Simulation summary

Compound  Space group  Method  Result
Ca5LaAu6  Cmmm  r2SCAN meta-GGA  unscreened plasma energy of free electrons 4.87 eV; least unscreened plasma energy over polarisations 4.64 eV; lowest plasmon 2.48 eV; width of clear window above plasmon 0.00 eV; plasmonic quality −ε1/ε2 at 633 nm 1.4; sunlight absorbed by an opaque piece 32 %
Hf2InP  R3m  r2SCAN meta-GGA  unscreened plasma energy of free electrons 3.70 eV; least unscreened plasma energy over polarisations 3.19 eV; lowest plasmon 17.72 eV; sunlight absorbed by an opaque piece 48 %; daylight through a 10 nm film 24 %; width of hyperbolic range 0.00 eV
Sc2RuAl3  R-3m  r2SCAN meta-GGA  unscreened plasma energy of free electrons 4.12 eV; least unscreened plasma energy over polarisations 4.06 eV; lowest plasmon 16.54 eV; plasmonic quality −ε1/ε2 at 633 nm 0.22; sunlight absorbed by an opaque piece 40 %; daylight through a 10 nm film 31 %
La3Ni4Sb4  Immm  r2SCAN meta-GGA  unscreened plasma energy of free electrons 2.28 eV; least unscreened plasma energy over polarisations 1.34 eV; lowest plasmon 13.69 eV; sunlight absorbed by an opaque piece 52 %; daylight through a 10 nm film 35 %; width of hyperbolic range 0.00 eV